ThCoSb [F4̄3m], temperature: 900, bands: hse06, carriers: holes, doping: 19 | strained cells' stresses (r2SCAN) | longitudinal modulus used as AMSET input 185 GPa
NbCoSn half-Heusler, temperature: 300, bands: hse06, carriers: holes, doping: 19 | strained cells' stresses (r2SCAN) | longitudinal modulus used as AMSET input 283 GPa
ordered SiTe₀.₅S₀.₅ [P2₁], temperature: 900, bands: hse06, carriers: holes, doping: 19 | strained cells' stresses (r2SCAN+rVV10) | longitudinal modulus used as AMSET input 52 GPa
Cu₃Au₃Nb₂Se₈ [P222] | strained cells' stresses (r2SCAN) | longitudinal modulus used as AMSET input 64 GPa